{"compound": "amorphous In-Zn oxide (In:Zn = 1:5)", "system": "Zn atom (neighbours O at 1.95, 1.98 and 2.05 Å; H at 1.57 Å; nearest metal Zn at 2.63 Å; 1.57 Å from the defect) at an O vacancy with one H 2.2 Å away (charge -1; as H on metal; the missing O was bonded to 4 Zn; the metals nearest to the vacant site are Zn at 1.6 Å, Zn at 1.6 Å, Zn at 1.9 Å, Zn at 2.3 Å and Zn at 3.4 Å)", "method": "LAK ΔSCF on r2SCAN geometries", "remark": "not checked against measurements; a learned potential made the glass; it may ionize in a larger cell; metals trap two of the electrons, and in HSE06 such forms are almost never as stable as charge +1; without the cell's charged background, about 0.2 eV higher per unit of positive charge", "core-electron binding energy shift ΔCEBE of Zn 2p from the Zn mean in the defect-free film [eV]": -0.03}
{"compound": "amorphous gallium-zinc oxide (1:1 Ga:Zn)", "system": "Zn atom (with a share of the trapped electrons; neighbours O at 1.93, 2.10 and 2.25 Å; nearest metal Ga at 2.35 Å; 5.42 Å from the defect) at interstitial H (charge -1; as a hydroxyl; nearest metals Zn at 2.5 Å, Ga at 2.6 Å, Ga at 2.6 Å, Zn at 2.7 Å and Zn at 2.9 Å)", "method": "LAK ΔSCF on r2SCAN geometries", "remark": "not checked against measurements; a learned potential made the glass; metals trap two of the electrons; without the cell's charged background, about 0.2 eV higher per unit of positive charge", "core-electron binding energy shift ΔCEBE of Zn 2p from the Zn mean in the defect-free film [eV]": 0.01}